DFT-HSE06 gives manganese aluminum (space group Pm-3m) a density of states within about 0.4 eV of the Fermi level of 0.305 states/eV per atom, a spin polarisation near the Fermi level of -35.40 % and a largest spin moment on one atom of 3.467 μB. In experiments on MnAl (τ, P4/mmm), the ordered moment is 1.94 μB (for Mn).